First-principles data

## amorphous gallium-zinc oxide (2:1 Ga:Zn), hydroxyl's O at interstitial H (charge +1)
r2SCAN with half a core hole results
remark: such values missed their lab check; a learned potential made the glass; some sites include a lasting rearrangement of the glass
normalized first moment of the O K-edge XAS (528 to 548 eV, 1 eV broadening, aligned to the measured ZnO peak), averaged across the 10 sites with bonds to 1 Ga and 1 Zn: 540.53 eV
normalized first moment of the O K-edge XAS (528 to 548 eV, 1 eV broadening, aligned to the measured ZnO peak), averaged across the 8 sites with bonds to 1 Ga and 2 Zn: 540.26 eV
avg. O K-edge XAS ΔE<sub>onset</sub> (32 sites, ref. same atom without defect): 1.82 eV
O K-edge absorption onset shift relative to the same atom without the defect, minimum over 32 sites: 1.06 eV
shift of the O K-edge absorption threshold with respect to the same atom in the absence of the defect, maximum across 32 sites: 2.52 eV
O K-edge onset shift std. dev. (1σ, 32 sites): 0.43 eV